At the RPBE on r²SCAN+rVV10 geometries level, a hexagonal wurtzite AlN(0001) slab between the Ti-terminated (111) surfaces of two TiN electrodes shorted together (tFE = 8 cation layers, TiN (rock salt) strained to the FE, abrupt interfaces, single domain) (remark: not checked against measurements; sensitive to spin) shows an out-of-plane internal field E_int in the film (positive if parallel to the polarization) of 1.8 MV/cm.

According to r²SCAN+rVV10, a shorted capacitor of polar (Pca21) Hf0.5Zr0.5O2 (001) between TiN(110) electrodes (8 cation planes thick, ordered alloy, rock-salt TiN strained to fit the film, abrupt single-domain model, polarization counted from cubic fluorite) (remark: not checked against measurements) has an out-of-plane internal field E_int in the film (positive if parallel to the polarization) of -6.3 MV/cm.

At the RPBE on r²SCAN+rVV10 geometries level, a shorted FeCAP made of (001)-oriented Pca21 HfO2 and (111)-oriented, nitrogen-terminated TaN electrodes (8 cation layers, rock-salt TaN strained to match the film, abrupt interfaces, single domain, polarization referenced to cubic fluorite) (remark: not checked against measurements; an electrode reconstructed) shows an out-of-plane internal field E_int in the film (positive if parallel to the polarization) of 8.4 MV/cm.

According to r²SCAN+rVV10, a shorted capacitor of tetragonal (P4mm) PbTiO3 (001) between Al(001) electrodes (17 cation planes thick, ending in PbO, fcc Al strained to fit the film, abrupt single-domain model) (remark: not checked against measurements; sensitive to the k-mesh; a band edge is near the Fermi level in r2SCAN+rVV10, so carriers may spill into the film) has an out-of-plane internal field E_int in the film (positive if parallel to the polarization) of -1.2 MV/cm.

At the PBEsol on r²SCAN+rVV10 geometries level, an orthorhombic (Pca2_1) Hf0.5Zr0.5O2(001) ferroelectric capacitor with Al(110) electrodes at zero bias (film thickness 8 cation planes, chemically ordered alloy, face-centered cubic aluminum strained in-plane to match the film, atomically sharp interfaces, single-domain state, P measured from cubic fluorite) (remark: not checked against measurements; the electrode is strained by up to 6.9%; an electrode reconstructed) shows an out-of-plane internal field E_int in the film (positive if parallel to the polarization) of 1.6 MV/cm.

At the PBEsol on r²SCAN+rVV10 geometries level, an orthorhombic (Pca2_1) ZrO2(001) ferroelectric capacitor with W(110) electrodes at zero bias (t = 6 cation planes, W (bcc) strained to film, abrupt, single-domain, P relative to Fm-3m fluorite) (remark: not checked against measurements; the film is so thin that its interfaces distort its middle) shows an out-of-plane internal field E_int in the film (positive if parallel to the polarization) of 1.1 MV/cm.

According to PBEsol on r²SCAN+rVV10 geometries, tetragonal (P4mm) BaTiO3(001) sandwiched between SrO-terminated SrRuO3(001) electrodes under short-circuit conditions (17 cation planes with TiO2 outermost, ε_biaxial = -2.2%, SrRuO3 (Pm-3m perovskite) strained to the film's in-plane cell, sharp-interface monodomain model) (remark: not checked against measurements; sensitive to spin; a band edge is near the Fermi level in r2SCAN+rVV10, so carriers may spill into the film) has an out-of-plane internal field E_int in the film (positive if parallel to the polarization) of -3.4 MV/cm.

According to RPBE on r²SCAN+rVV10 geometries, an orthorhombic (Pca2_1) Hf0.5Zr0.5O2(111) ferroelectric capacitor with Ti(0001) electrodes at zero bias (6-cation-layer ordered-alloy film, hcp Ti coherently strained to it, single domain, atomically abrupt interfaces, cubic fluorite as the polarization reference) (remark: not checked against measurements; the electrode is strained by up to 7.9%; an electrode reconstructed) has an out-of-plane internal field E_int in the film (positive if parallel to the polarization) of 0.7 MV/cm.

At the TASK on r²SCAN+rVV10 geometries level, tetragonal (P4mm) KNbO3(001) sandwiched between SrO-terminated SrRuO3(001) electrodes under short-circuit conditions (17 cation layers, NbO2-terminated, cubic perovskite SrRuO3 strained to match the film, abrupt interfaces, single domain) (remark: not checked against measurements; carriers spilled into the film in r2SCAN+rVV10, so barriers and fields reflect a pinned band edge, not the interface) shows an out-of-plane internal field E_int in the film (positive if parallel to the polarization) of -2.3 MV/cm.

At the RPBE on r²SCAN+rVV10 geometries level, a hexagonal wurtzite Al0.67Sc0.33N(0001) slab between the C-terminated (111) surfaces of two TiC electrodes shorted together (rock-salt TiC contacts strained to fit a film 8 cation layers thick, ordered alloy with the less common cation in zigzag chains, single polarization domain) (remark: not checked against measurements; the electrode is strained by up to 7.1%; an electrode reconstructed; an interface reacted; a band edge is near the Fermi level in r2SCAN+rVV10, so carriers may spill into the film) shows an out-of-plane internal field E_int in the film (positive if parallel to the polarization) of -8.1 MV/cm.

At the TASK on r²SCAN+rVV10 geometries level, an orthorhombic (Pca2_1) Hf0.5Zr0.5O2(001) ferroelectric capacitor with W(110) electrodes at zero bias (8-cation-plane ordered alloy film, W (bcc) strained to match, abrupt contacts, up-polarized single-domain state, P vs. cubic fluorite, top contact with 1/2 added N per terminal cation) (remark: not checked against measurements) shows an out-of-plane internal field E_int in the film (positive if parallel to the polarization) of 1.6 MV/cm.

At the TASK on r²SCAN+rVV10 geometries level, tetragonal (P4mm) PbTiO3(001) sandwiched between RuO2-terminated SrRuO3(001) electrodes under short-circuit conditions (17 cation planes thick, ending in PbO, cubic perovskite SrRuO3 strained to fit the film, abrupt single-domain model, with Ba in place of all the outermost cations at its top interface, polarized toward the top interface) (remark: not checked against measurements; carriers spilled into the film in r2SCAN+rVV10, so barriers and fields reflect a pinned band edge, not the interface) shows an out-of-plane internal field E_int in the film (positive if parallel to the polarization) of -5.0 MV/cm.

At the PBEsol on r²SCAN+rVV10 geometries level, a shorted FeCAP made of (111)-oriented Pca21 ZrO2 and (0001)-oriented, nitrogen-terminated WN electrodes (single-domain slab with 6 cation planes, WN in the NiAs structure strained to fit it, atomically abrupt interfaces, polarization measured from the cubic fluorite structure) (remark: not checked against measurements; an electrode reconstructed) shows an out-of-plane internal field E_int in the film (positive if parallel to the polarization) of -5.5 MV/cm.

At the RPBE on r²SCAN+rVV10 geometries level, a shorted FeCAP made of (001)-oriented Pca21 HfO2 and (0001)-oriented, boron-terminated ZrB2 electrodes (single-domain slab with 8 cation planes, ZrB2 in the AlB2 structure strained to fit it, atomically abrupt interfaces, polarization measured from the cubic fluorite structure) (remark: not checked against measurements) shows an out-of-plane internal field E_int in the film (positive if parallel to the polarization) of 4.1 MV/cm.

At the RPBE on r²SCAN+rVV10 geometries level, a wurtzite AlN(0001) film sandwiched between two Mo(110) electrodes under short-circuit boundary conditions (6 cation layers thick, bcc Mo strained to match the film, abrupt interfaces, single domain) (remark: not checked against measurements; the film is so thin that its interfaces distort its middle) shows an out-of-plane internal field E_int in the film (positive if parallel to the polarization) of 5.0 MV/cm.

According to r²SCAN+rVV10, an orthorhombic (Pca2_1) ZrO2(001) ferroelectric capacitor with Rh(111) electrodes at zero bias (8 cation monolayers, single-domain state, abrupt contacts to face-centred cubic Rh strained onto the film, P defined relative to centrosymmetric cubic fluorite) (remark: not checked against measurements) has an out-of-plane internal field E_int in the film (positive if parallel to the polarization) of 2.1 MV/cm.

At the PBEsol on r²SCAN+rVV10 geometries level, a shorted capacitor of polar (Pca21) Hf0.5Zr0.5O2 (111) between Ru(0001) electrodes (6 cation planes thick, ordered alloy, hcp Ru strained to fit the film, abrupt single-domain model, polarization counted from cubic fluorite, with 1/2 O removed for each outermost cation at its top interface, polarized toward the top interface) (remark: not checked against measurements) shows an out-of-plane internal field E_int in the film (positive if parallel to the polarization) of -0.9 MV/cm.

At the PBEsol on r²SCAN+rVV10 geometries level, the short-circuited Ru/wz-GaN/Ru heterostructure with all layers (0001)-oriented (8 cation planes thick, hcp Ru strained to fit the film, abrupt single-domain model) (remark: not checked against measurements) shows an out-of-plane internal field E_int in the film (positive if parallel to the polarization) of 2.9 MV/cm.

According to r²SCAN+rVV10, a shorted capacitor of wurtzite Al0.67Sc0.33N (0001) between Mo(110) electrodes (8 cation planes thick, ordered alloy with zigzag chains of the rarer cation, bcc Mo strained to fit the film, abrupt single-domain model, with 1 N added for each outermost cation at its top interface, polarized away from the top interface) (remark: not checked against measurements; an electrode reconstructed) has an out-of-plane internal field E_int in the film (positive if parallel to the polarization) of -4.7 MV/cm.

According to r²SCAN+rVV10, a capacitor stack at 0 V (film: wurtzite Al0.67Sc0.33N (0001), both electrodes: Zr-terminated ZrB2 (0001)) (monodomain layer 8 cation planes thick, lower-fraction cation ordered into zigzag chains, abrupt junctions, ZrB2 (AlB2 prototype) strained to be commensurate with the layer) (remark: not checked against measurements; carriers spilled into the film in r2SCAN+rVV10, so barriers and fields reflect a pinned band edge, not the interface) has an out-of-plane internal field E_int in the film (positive if parallel to the polarization) of 8.8 MV/cm.

According to self-consistent HSE06 on r²SCAN+rVV10 geometries, a shorted capacitor of polar (Pca21) Hf0.5Zr0.5O2 (001) between N-ended WN(0001) electrodes (8 cation planes thick, ordered alloy, NiAs-type WN strained to fit the film, abrupt single-domain model, polarization counted from cubic fluorite) (remark: not checked against measurements; the electrode is strained by up to 7.2%; the relaxation didn't fully converge; an electrode reconstructed; a hybrid is unreliable in the metal) has an out-of-plane internal field E_int in the film (positive if parallel to the polarization) of 9.9 MV/cm.

At the PBEsol on r²SCAN+rVV10 geometries level, the RhAl(110)/wz-AlN(0001)/RhAl(110) stack in short circuit (single-domain film of 8 cation layers, abrupt interfaces, CsCl-type RhAl coherently strained to the film) (remark: not checked against measurements; the electrode is strained by up to 6.4%; sensitive to the k-mesh) shows an out-of-plane internal field E_int in the film (positive if parallel to the polarization) of -0.9 MV/cm.

According to PBEsol on r²SCAN+rVV10 geometries, a shorted FeCAP made of (001)-oriented Pca21 Hf0.5Zr0.5O2 and (100)-oriented, oxygen-terminated IrO2 electrodes (8 cation planes thick, ordered alloy, rutile IrO2 strained to fit the film, abrupt single-domain model, polarization counted from cubic fluorite) (remark: not checked against measurements; the film became distorted at an interface) has an out-of-plane internal field E_int in the film (positive if parallel to the polarization) of -9.1 MV/cm.

At the self-consistent HSE06 on r²SCAN+rVV10 geometries level, the short-circuited Hf/wz-AlN/Hf heterostructure with all layers (0001)-oriented (8 cation planes thick, hcp Hf strained to fit the film, single domain) (remark: not checked against measurements; an interface reacted; a hybrid is unreliable in the metal) shows an out-of-plane internal field E_int in the film (positive if parallel to the polarization) of 2.0 MV/cm.

At the TASK on r²SCAN+rVV10 geometries level, a metal-ferroelectric-metal stack of (001)-oriented Pca2_1 Hf0.5Zr0.5O2 and Si-terminated CoSi2(001) at zero bias (thickness 16 cation planes, ordered alloy, CoSi2 (fluorite structure) strained to the film, abrupt single-domain model, P relative to cubic fluorite) (remark: not checked against measurements; the electrode is strained by up to 5.1%) shows an out-of-plane internal field E_int in the film (positive if parallel to the polarization) of 0.0 MV/cm.

According to r²SCAN+rVV10, a metal-ferroelectric-metal stack of (001)-oriented P4mm KNbO3 and Pd(001) electrodes at zero bias (17 cation planes thick, ending in NbO2, fcc Pd strained to fit the film, abrupt single-domain model) (remark: not checked against measurements; sensitive to the k-mesh; carriers spilled into the film in r2SCAN+rVV10, so barriers and fields reflect a pinned band edge, not the interface) has an out-of-plane internal field E_int in the film (positive if parallel to the polarization) of -1.2 MV/cm.

At the LDA on r²SCAN+rVV10 geometries level, a hexagonal wurtzite Al0.75Sc0.25N(0001) slab between the N-terminated (111) surfaces of two TaN electrodes shorted together (film thickness 8 cation planes, less abundant cation ordered in zigzag chains, rock-salt-structured TaN strained in-plane to match the film, atomically sharp interfaces, single-domain state) (remark: not checked against measurements; an electrode reconstructed) shows an out-of-plane internal field E_int in the film (positive if parallel to the polarization) of 2.2 MV/cm.

According to PBEsol on r²SCAN+rVV10 geometries, a shorted capacitor of polar (Pca21) ZrO2 (001) between LaO-ended LaNiO3(001) electrodes (8 cation planes thick, cubic perovskite LaNiO3 strained to fit the film, abrupt single-domain model, polarization counted from cubic fluorite) (remark: not checked against measurements; the electrode is strained by up to 5.7%; an electrode reconstructed) has an out-of-plane internal field E_int in the film (positive if parallel to the polarization) of -1.6 MV/cm.

According to r²SCAN+rVV10, a wurtzite Al0.67Sc0.33N(0001) film sandwiched between two Al(111) electrodes under short-circuit boundary conditions (8 cation planes thick, ordered alloy with zigzag chains of the rarer cation, fcc Al strained to fit the film, abrupt single-domain model, with 1/3 O added for each outermost cation at its top interface, polarized away from the top interface) (remark: not checked against measurements; an electrode reconstructed) has an out-of-plane internal field E_int in the film (positive if parallel to the polarization) of -5.2 MV/cm.

At the TASK on r²SCAN+rVV10 geometries level, a metal-ferroelectric-metal stack of (001)-oriented P4mm BaTiO3 and Pt(001) electrodes at zero bias (TiO2-terminated film of 17 cation planes under -1% biaxial strain, fcc Pt electrodes coherently strained to the film, sharp interfaces, monodomain) (remark: not checked against measurements; sensitive to the k-mesh; carriers spilled into the film in r2SCAN+rVV10, so barriers and fields reflect a pinned band edge, not the interface) shows an out-of-plane internal field E_int in the film (positive if parallel to the polarization) of -2.8 MV/cm.

According to TASK on r²SCAN+rVV10 geometries, a metal–ferroelectric–metal stack (P4mm BaTiO3 (001) film, RhAl (001) electrodes with Rh termination, short-circuited) (BaO-terminated film of 17 cation planes, RhAl electrodes (CsCl structure) coherently strained to the film, sharp interfaces, monodomain) (remark: not checked against measurements; the electrode is strained by up to 5.7%) has an out-of-plane internal field E_int in the film (positive if parallel to the polarization) of -0.2 MV/cm.

At the RPBE on r²SCAN+rVV10 geometries level, a shorted capacitor of tetragonal (P4mm) PbTiO3 (001) between Pt(001) electrodes (16 cation planes thick, ending in TiO2 below and PbO above, fcc Pt strained to fit the film, abrupt single-domain model, polarized toward the top interface) (remark: not checked against measurements) shows an out-of-plane internal field E_int in the film (positive if parallel to the polarization) of -0.2 MV/cm.